## pristine NiAl(110), F atom (bonded to 2 Al of the surface; one of 2 alike) of reacted F2 (split into 2 × F (on Al)), coverage 1.08 per nm²
r2SCAN+rVV10 results
remark: other products may be lower
shortest adsorbate–surface F–Al distance: 1.86 Å
maximum F–Al bond distance to the substrate: 1.93 Å
z − z(top heavy atom of the adsorbate-free surface): 1.5 Å